DFT results

w-AlN, pair made of S at the N position and Hf at the Al position, charge q = 0, electron spin 1, symmetry ≈ C_3v; DD-PBE0 on HSE06 geometries; total aluminum spin population 0.51 electrons; total hafnium spin population 0.90 electrons; total nitrogen spin population 0.41 electrons; total sulfur spin population 0.18 electrons
corundum (Al$_{2}$O$_{3}$), pair made of an O vacancy and Zn at the Al position, 0 charge state, S = 1/2, symmetry close to C1; PBEsol on HSE06 geometries; total aluminum spin population 0.38 electrons; total oxygen spin population 0.36 electrons; total zinc spin population 0.26 electrons